GaNi<sub>2</sub>Ca<sub>2</sub>C [#71], (100)-oriented surface, 8.0 Å thick / r²SCAN+rVV10 / specific surface energy 1.59 J/m²
CuBSSe [#9], (010)-oriented surface, 3.6 Å thick / HSE06 / electron affinity χ 3.54 eV